Simulation summary

Compound; Symmetry; Case; Method; Remark; Maximum traction under rigid separation (estimated at the r2SCAN peak-traction opening) [GPa]
Ti; P6_3/mmc, No. 194; decohesion between adjacent (11-20) planes, cut between atomic planes 1.47 Å apart; r²SCAN+rVV10 on r²SCAN geometries; "not checked against measurements; in r2SCAN the structure is unstable, or nearly so, even before it's strained; r2SCAN probably overstates the clean faces' magnetism"; 21.8